Computed values

Crystal, Space group, Functional, Remark, "Energy of mixing ΔE_mix (reference states: In₆PAs₅ and In₆PSb₅, both in space group C222) [meV per atom]"
In₆PSb₄As, C2, hybrid DFT (HSE06), doubtful: it includes the strain energy of another functional's geometry, 4.105